Calculated properties

Compound, Symmetry, System, Theory, Lattice parameter along the a axis [Å], Unit cell dimension c [Å], Theoretical density [g/cm3], Average nearest-neighbor distance [Å], Smallest first-neighbour distance of titanium [Å], Longest Ti–neighbour distance in the first coordination sphere [Å]
Fe₂TiSr₃O₉, P4/mmm, uniaxial strain ε = -1.6% along [110], r2SCAN, 3.841, 11.64, 5.480, 2.074, 1.920, 1.975